Calculated properties

Compound, Symmetry, System, Theory, Remark, Δσ_ideal/σ_ideal(pure host) [%]
Mo, "Im-3m, cubic", "ordered substitutional alloy with Nb occupying 1/16 of the Mo sites, neutral Mo15Nb cell of symmetry Pm-3m, in tension along [100], other stresses relaxed", GGA-PBEsol, not checked against measurements; earlier instabilities weren't tested; too small to tell from the k-mesh's error, -0.6